Simulation summary

1. the reaction NH* → H* + N* on Mo(110): harmonic transition-state theory on optB88-vdW//rev-vdW-DF2 (remark: the same calculation in rev-vdW-DF2 missed its lab check on barriers) log₁₀ of the forward rate constant k$_f$ (s⁻¹) at 200 °C 2.0, log₁₀ of the forward rate constant k$_f$ (s⁻¹) at 300 °C 4.0, log₁₀ of the forward rate constant k$_f$ (s⁻¹) at 400 °C 5.4, log10 of the backward rate constant in site⁻¹ s⁻¹ at 300 °C and unit coverages 1.3
2. CH$_3$C(O)$_2$CHC(CH$_3$)O* → acac* + O* on the Ru(10$\bar{1}$1) surface, acac: acetylacetonate: harmonic transition-state theory on rev-vdW-DF2 (remark: this method missed its lab check on barriers) log₁₀ of the forward rate constant k$_f$ (s⁻¹) at 200 °C 10.8, log₁₀ of the forward rate constant k$_f$ (s⁻¹) at 300 °C 11.3, log₁₀ of the forward rate constant k$_f$ (s⁻¹) at 400 °C 11.6, log10 of the backward rate constant in site⁻¹ s⁻¹ at 300 °C and unit coverages 1.4
3. surface reaction between RhCl(PF3)2* and Zn(C2H5)* giving Rh(PF3)2* and Zn(C2H5)Cl* on rhodium (111): harmonic transition-state theory on rev-vdW-DF2 (remark: this method missed its lab check on barriers; only an estimate, as no saddle converged; a reactant or product has no intact minimum) log₁₀(k$_1$/s⁻¹), forward step, per site with θ = 1 for each adsorbed reactant, T = 200 °C 6.9, log₁₀(k$_1$/s⁻¹), forward step, per site with θ = 1 for each adsorbed reactant, T = 300 °C 8.0, log₁₀(k$_1$/s⁻¹), forward step, per site with θ = 1 for each adsorbed reactant, T = 400 °C 8.7